Relaxed structures from a DFT study of a neutral Al atom on C's site in H-covered diamond(111)

They can include metastable forms and reference structures, such as a clean host or a free molecule. Learned potentials proposed many of the starting structures, and made any amorphous part.

A slab (AlC191H32), relaxed in r2SCAN+rVV10 with the first 48 atoms held:
224
Lattice="10.0618 0 0 -5.0309 8.7138 0 0 0 25" pbc="T T F"
H 1.258 0.726 6
H 3.773 0.726 6
H 6.289 0.726 6
H 8.804 0.726 6
H 0 2.905 6
H 2.515 2.905 6
H 5.031 2.905 6
H 7.546 2.905 6
H -1.258 5.083 6
H 1.258 5.083 6
H 3.773 5.083 6
H 6.289 5.083 6
H -2.515 7.261 6
H 0 7.261 6
H 2.515 7.261 6
H 5.031 7.261 6
C 1.258 0.726 7.08
C 3.773 0.726 7.08
C 6.289 0.726 7.08
C 8.804 0.726 7.08
C 0 2.905 7.08
C 2.515 2.905 7.08
C 5.031 2.905 7.08
C 7.546 2.905 7.08
C -1.258 5.083 7.08
C 1.258 5.083 7.08
C 3.773 5.083 7.08
C 6.289 5.083 7.08
C -2.515 7.261 7.08
C 0 7.261 7.08
C 2.515 7.261 7.08
C 5.031 7.261 7.08
C 0 0 7.594
C 2.515 0 7.594
C 5.031 0 7.594
C 7.546 0 7.594
C -1.258 2.179 7.594
C 1.258 2.179 7.594
C 3.773 2.179 7.594
C 6.289 2.179 7.594
C -2.515 4.357 7.594
C 0 4.357 7.594
C 2.515 4.357 7.594
C 5.031 4.357 7.594
C -3.773 6.535 7.594
C -1.258 6.535 7.594
C 1.258 6.535 7.594
C 3.773 6.535 7.594
C 7.547 -0.001 9.142
C 10.06 0 9.143
C 1.253 2.181 9.105
C 3.778 2.179 9.106
C 6.289 2.176 9.143
C 8.803 2.177 9.144
C -2.516 4.357 9.143
C 0.001 4.358 9.144
C 2.515 4.359 9.143
C 5.03 4.357 9.143
C -3.774 6.536 9.143
C -1.256 6.536 9.143
C 1.258 6.535 9.142
C 3.773 6.536 9.142
C -2.513 8.709 9.106
C 0.003 8.712 9.143
C 2.511 1.455 9.457
C -0.003 1.449 9.658
C 5.033 1.447 9.661
C 7.546 1.452 9.66
C -1.258 3.631 9.661
C 1.259 3.636 9.658
C 3.769 3.632 9.658
C 6.286 3.63 9.661
C -2.516 5.812 9.661
C 0 5.81 9.66
C 2.515 5.811 9.659
C 5.029 5.81 9.66
C -3.777 7.991 9.658
C -1.252 7.989 9.661
C 1.26 7.986 9.66
C 3.771 7.987 9.659
C -0.039 1.442 11.222
Al 2.523 1.447 11.214
C 5.075 1.432 11.225
C 7.547 1.45 11.212
C -1.262 3.633 11.211
C 6.287 3.631 11.21
C 1.247 3.67 11.222
C 3.779 3.652 11.216
C -2.516 5.811 11.21
C 0.002 5.81 11.212
C 2.514 5.815 11.208
C 5.032 5.809 11.208
C -3.788 7.972 11.216
C -1.219 7.96 11.225
C 1.264 7.984 11.209
C 3.768 7.986 11.208
C 6.316 0.729 11.727
C 8.769 0.729 11.73
C -0.012 2.911 11.736
C 5.033 2.902 11.733
C 7.543 2.906 11.727
C -1.261 5.086 11.727
C 1.238 5.112 11.73
C 3.778 5.107 11.733
C 6.287 5.084 11.726
C 0.011 7.237 11.727
C 5.012 7.246 11.733
C -2.513 7.261 11.733
C 2.512 7.263 11.728
C 1.051 0.627 11.825
C 3.953 0.622 11.816
C 2.498 3.133 11.825
C 1.223 0.71 13.306
C 3.813 0.703 13.308
C 6.294 0.725 13.283
C 8.794 0.725 13.283
C -0.006 2.908 13.278
C 2.512 2.943 13.306
C 5.031 2.906 13.277
C 7.543 2.906 13.274
C -1.261 5.085 13.274
C 1.253 5.092 13.283
C 3.772 5.09 13.283
C 6.286 5.084 13.273
C -2.517 7.261 13.277
C 0.004 7.257 13.283
C 2.514 7.262 13.277
C 5.025 7.259 13.283
C 7.541 0.001 13.801
C 1.244 2.186 13.801
C 3.778 2.182 13.796
C 6.288 2.18 13.793
C 8.796 2.181 13.794
C -0.006 4.362 13.794
C 2.51 4.384 13.83
C 5.029 4.36 13.792
C 7.542 4.359 13.789
C -1.26 6.535 13.793
C 1.254 6.539 13.801
C 3.767 6.539 13.8
C 6.285 6.535 13.792
C -2.516 8.708 13.796
C 0.015 8.705 13.831
C 5.004 8.705 13.83
C 2.512 0 15.338
C 7.543 -0.001 15.346
C 1.251 2.182 15.34
C 3.772 2.181 15.338
C 6.286 2.18 15.337
C 8.799 2.18 15.337
C -0.005 4.36 15.337
C 5.028 4.36 15.336
C 7.543 4.359 15.333
C -1.261 6.537 15.337
C 1.256 6.538 15.346
C 3.768 6.538 15.345
C 6.285 6.536 15.336
C 2.511 4.371 15.356
C 0.01 8.708 15.357
C 5.016 8.71 15.356
C 2.512 1.454 15.848
C -1.263 3.634 15.849
C 6.285 3.633 15.849
C -2.519 5.811 15.849
C -0.008 1.454 15.856
C 5.03 1.454 15.855
C 7.542 1.455 15.853
C 1.252 3.636 15.856
C 3.77 3.635 15.854
C -0.004 5.812 15.853
C 2.511 5.817 15.867
C 5.027 5.811 15.852
C -3.779 7.988 15.854
C -1.26 7.988 15.855
C 1.258 7.987 15.869
C 3.764 7.987 15.867
C -0.005 1.455 17.403
C 2.511 1.454 17.397
C 5.028 1.455 17.402
C 7.542 1.455 17.402
C -1.262 3.633 17.398
C 1.252 3.633 17.403
C 3.77 3.633 17.402
C 6.285 3.633 17.397
C -2.52 5.811 17.397
C -0.005 5.811 17.402
C 2.512 5.814 17.413
C 5.028 5.811 17.401
C -3.777 7.989 17.402
C -1.262 7.989 17.402
C 1.257 7.988 17.414
C 3.767 7.988 17.413
C 1.254 0.729 17.886
C 3.769 0.729 17.887
C 6.285 0.73 17.893
C 8.8 0.73 17.893
C -0.005 2.908 17.889
C 2.511 2.906 17.886
C 5.028 2.908 17.888
C 7.542 2.908 17.886
C -1.263 5.085 17.886
C 1.252 5.085 17.893
C 3.771 5.085 17.892
C 6.285 5.085 17.885
C -2.52 7.262 17.888
C -0.005 7.263 17.893
C 2.512 7.264 17.906
C 5.028 7.263 17.892
H 1.256 0.729 18.991
H 3.766 0.73 18.991
H 6.285 0.737 18.998
H 8.799 0.736 18.997
H -0.008 2.909 18.993
H 2.512 2.904 18.991
H 5.03 2.91 18.992
H 7.542 2.911 18.99
H -1.265 5.084 18.99
H 1.247 5.082 18.997
H 3.777 5.082 18.996
H 6.287 5.084 18.99
H -2.52 7.259 18.992
H -0.011 7.259 18.998
H 2.512 7.263 19.011
H 5.034 7.259 18.996

A slab (AlC191H31), relaxed in r2SCAN+rVV10 with the first 48 atoms held:
223
Lattice="10.0618 0 0 -5.0309 8.7138 0 0 0 25" pbc="T T F"
H 1.258 0.726 6
H 3.773 0.726 6
H 6.289 0.726 6
H 8.804 0.726 6
H 0 2.905 6
H 2.515 2.905 6
H 5.031 2.905 6
H 7.546 2.905 6
H -1.258 5.083 6
H 1.258 5.083 6
H 3.773 5.083 6
H 6.289 5.083 6
H -2.515 7.261 6
H 0 7.261 6
H 2.515 7.261 6
H 5.031 7.261 6
C 1.258 0.726 7.08
C 3.773 0.726 7.08
C 6.289 0.726 7.08
C 8.804 0.726 7.08
C 0 2.905 7.08
C 2.515 2.905 7.08
C 5.031 2.905 7.08
C 7.546 2.905 7.08
C -1.258 5.083 7.08
C 1.258 5.083 7.08
C 3.773 5.083 7.08
C 6.289 5.083 7.08
C -2.515 7.261 7.08
C 0 7.261 7.08
C 2.515 7.261 7.08
C 5.031 7.261 7.08
C 0 0 7.594
C 2.515 0 7.594
C 5.031 0 7.594
C 7.546 0 7.594
C -1.258 2.179 7.594
C 1.258 2.179 7.594
C 3.773 2.179 7.594
C 6.289 2.179 7.594
C -2.515 4.357 7.594
C 0 4.357 7.594
C 2.515 4.357 7.594
C 5.031 4.357 7.594
C -3.773 6.535 7.594
C -1.258 6.535 7.594
C 1.258 6.535 7.594
C 3.773 6.535 7.594
C 0 0 9.133
C 2.515 0.001 9.134
C 5.031 0 9.133
C 7.546 0 9.133
C -1.258 2.178 9.133
C 1.258 2.179 9.134
C 3.773 2.179 9.134
C 6.288 2.178 9.133
C -2.515 4.357 9.133
C 0 4.357 9.134
C 2.515 4.357 9.134
C 5.03 4.357 9.134
C -3.773 6.536 9.133
C -1.257 6.536 9.133
C 1.258 6.535 9.133
C 3.773 6.535 9.133
C 0 1.453 9.647
C 2.515 1.453 9.648
C 5.031 1.453 9.647
C 7.546 1.452 9.646
C -1.257 3.63 9.647
C 1.258 3.63 9.648
C 3.773 3.63 9.648
C 6.288 3.63 9.647
C -2.515 5.809 9.646
C 0.001 5.809 9.647
C 2.515 5.809 9.647
C 5.03 5.809 9.647
C -3.773 7.988 9.647
C -1.257 7.988 9.647
C 1.258 7.988 9.646
C 3.773 7.988 9.646
C 0.001 1.453 11.188
C 2.515 1.453 11.19
C 5.03 1.453 11.188
C 7.546 1.452 11.186
C -1.257 3.63 11.187
C 1.259 3.63 11.19
C 3.772 3.63 11.19
C 6.288 3.63 11.187
C -2.515 5.809 11.184
C 0.001 5.809 11.187
C 2.515 5.809 11.188
C 5.03 5.809 11.187
C -3.773 7.989 11.187
C -1.258 7.989 11.187
C 1.258 7.988 11.186
C 3.773 7.988 11.186
C 1.258 0.728 11.703
C 3.773 0.728 11.703
C 6.289 0.726 11.699
C 8.804 0.726 11.699
C 0.002 2.904 11.703
C 2.515 2.905 11.707
C 5.029 2.904 11.703
C 7.546 2.904 11.699
C -1.257 5.083 11.697
C 1.259 5.082 11.703
C 3.772 5.082 11.703
C 6.288 5.083 11.697
C -2.515 7.262 11.697
C 0.001 7.262 11.699
C 2.515 7.261 11.699
C 5.03 7.262 11.699
C 1.258 0.728 13.246
C 3.773 0.728 13.246
C 6.288 0.726 13.239
C 8.804 0.726 13.239
C 0.002 2.904 13.246
C 5.029 2.904 13.246
C 7.546 2.904 13.239
C -1.258 5.083 13.234
C 1.259 5.082 13.246
C 3.772 5.082 13.246
C 6.289 5.083 13.234
C -2.515 7.262 13.234
C 0.001 7.262 13.239
C 2.515 7.261 13.239
C 5.03 7.262 13.239
C 2.515 2.905 13.254
C -2.515 4.357 13.746
C -3.773 6.535 13.746
C -1.258 6.535 13.746
C 0 0.001 13.753
C 5.031 0.001 13.753
C 7.546 0 13.752
C -1.257 2.178 13.753
C 1.26 2.18 13.77
C 3.771 2.18 13.77
C 6.288 2.178 13.753
C -0.001 4.358 13.752
C 2.515 4.354 13.77
C 5.032 4.358 13.752
C 1.259 6.535 13.753
C 3.772 6.535 13.753
C -2.515 8.712 13.752
C 5.032 0 15.293
C 7.546 0 15.291
C 10.061 0 15.293
C 1.259 2.179 15.325
C 3.772 2.179 15.325
C 6.29 2.178 15.293
C 8.803 2.178 15.293
C -2.515 4.358 15.282
C -0.005 4.36 15.289
C 2.515 4.356 15.325
C 5.036 4.36 15.289
C -3.772 6.535 15.282
C -1.259 6.535 15.282
C 1.258 6.537 15.293
C 3.773 6.537 15.293
C -2.515 8.708 15.289
C 2.515 1.437 15.837
C -0.002 1.451 15.815
C 5.033 1.451 15.814
C 7.546 1.451 15.803
C -1.265 3.632 15.798
C 1.245 3.638 15.838
C 3.786 3.638 15.837
C 6.296 3.632 15.798
C -2.515 5.809 15.795
C -0.004 5.815 15.798
C 2.515 5.811 15.815
C 5.035 5.815 15.798
C -3.776 7.981 15.798
C -1.255 7.981 15.798
C 1.259 7.988 15.804
C 3.772 7.988 15.804
C 7.546 1.452 17.35
C -1.293 3.631 17.342
C 6.324 3.631 17.342
C -2.515 5.809 17.343
C -0.018 5.84 17.343
C 5.049 5.84 17.343
C -3.791 7.957 17.343
C -1.24 7.957 17.343
C 1.258 7.988 17.35
C 3.773 7.988 17.35
C 2.516 1.272 17.384
C -0.011 1.446 17.36
C 5.041 1.446 17.36
C 1.101 3.721 17.385
C 3.93 3.721 17.384
C 2.515 5.821 17.36
C 1.234 0.653 17.846
C 3.797 0.654 17.846
C 6.295 0.723 17.839
C 8.798 0.723 17.839
C -0.075 2.92 17.846
C 5.106 2.92 17.846
C 7.546 2.91 17.828
C -1.268 5.089 17.829
C 1.207 5.14 17.846
C 3.824 5.14 17.846
C 6.299 5.089 17.829
C -2.515 7.25 17.829
C -0.005 7.259 17.828
C 2.515 7.268 17.839
C 5.036 7.259 17.828
Al 2.516 2.904 18.151
H 6.301 0.719 18.944
H 8.792 0.719 18.944
H 7.546 2.916 18.934
H -1.268 5.089 18.935
H 6.299 5.089 18.935
H -2.515 7.25 18.935
H -0.01 7.256 18.934
H 2.515 7.276 18.944
H 5.041 7.256 18.934
H 1.194 0.614 18.956
H 3.837 0.614 18.956
H -0.13 2.905 18.956
H 5.161 2.905 18.956
H 1.192 5.195 18.956
H 3.839 5.195 18.956
